| Formula | Space group | Method | Remark | Formation energy [eV per atom] |
|---|---|---|---|---|
| Na3ScO3 | Pm-3m | GGA-PBEsol | - | -2.10 |
| Rb1 Se1 Te1 Y1 | R3m, rhombohedral | MS2 | doubtful: it includes the strain energy of another functional's geometry | -1.68 |